{"formula": "FePt2Au", "sg": "P4/mmm", "case": "(110) surface, 7.8 Å film", "xc": "DFT-LDA", "theoretical band gap [eV]": 0.00}
{"formula": "MgWRh6", "sg": "P4/mmm, #123", "case": "W-site vanadium, 1 in 4", "xc": "DFT (PBEsol)", "substitution energy [eV]": -0.10}
{"formula": "ZrSe2Br2", "sg": "P-1, #2", "case": "neutral Se-site vacancy (site 1 of 2), 30-atom cell", "xc": "TASK", "theoretical widest gap near the Fermi level [eV]": 1.911, "theoretical gap between filled and empty levels [eV]": 1.911}
{"formula": "Ta4AlSi", "sg": "I422, #97", "case": "(100) facet, 6.2 Å film", "xc": "SOGGA", "work function [eV]": 3.92}
{"formula": "SrMgAg", "sg": "Pnma, #62", "case": "(001) facet, 8.8 Å film", "xc": "HSEsol", "remark": "doubtful", "density of states within about 0.2 eV of the Fermi level [states/eV per atom]": 0.424}
{"formula": "cubic perovskite BaZrO3", "case": "Zr-site Cr, 1 in 8", "xc": "DFT (PBEsol)", "theoretical widest gap near the Fermi level [eV]": 1.383, "theoretical gap between filled and empty levels [eV]": 0.000, "experimental value": "undoped BaZrO3 (cubic perovskite, Pm-3m): band gap 5.3 eV"}
{"formula": "Al3GaSe4TeS", "sg": "Pm, #6", "xc": "r2SCAN meta-GGA", "theoretical band gap [eV]": 2.12}
{"formula": "Ta4Pt", "sg": "P-1", "xc": "DFT (PBEsol)", "volume [Å³ per atom]": 17.1}
{"formula": "B2 CoAl", "case": "Co-site Cu, 1 in 16", "xc": "HSE06 hybrid DFT", "substitution energy [eV]": 1.22}
{"formula": "FeCu4Se3S", "sg": "Cm, #8", "xc": "MACE-MPA-0 (machine-learned potential)", "volume [Å³ per atom]": 19.0}
{"formula": "NbSn5", "sg": "Pmma, #51", "case": "Nb-site Ti, 1 in 4", "xc": "r2SCAN meta-GGA", "lattice constant a [Å]": 9.860, "lattice constant b [Å]": 4.100, "lattice constant c [Å]": 7.364, "mean distance from the doped site to its 9 nearest neighbours [Å]": 2.912, "change in volume per atom [%]": -0.195}
{"formula": "BaPd2P4", "sg": "I4/mmm, #139", "xc": "r2SCAN-L", "formation energy [eV per atom]": -0.69}